[DFT (LDA)] LaTiSi₂ (Pmn2₁, no. 31), (001) biaxial strain, ε = +1%: density of states within about 0.2 eV of the Fermi level = 0.675 states/eV per atom, energy relative to the unstrained cell = 2.743 meV/atom, mean in-plane stress, positive in tension = 2.261 GPa
[DFT (PBEsol)] Zr₃Sn (Fm3̄m, no. 225): density of states within about 0.2 eV of the Fermi level = 1.450 states/eV per atom, mean Fermi velocity = 2.308 10⁵ m/s
[DFT (LDA)] NiAs-type MoN, biaxially strained by +1% in the (0001) plane, cell otherwise fixed: density of states within about 0.2 eV of the Fermi level = 0.466 states/eV per atom, mean Fermi velocity = 6.916 10⁵ m/s
[r2SCAN+rVV10] ZrMoCN (P3m1, no. 156): density of states within about 0.2 eV of the Fermi level = 0.716 states/eV per atom, mean Fermi velocity = 2.986 10⁵ m/s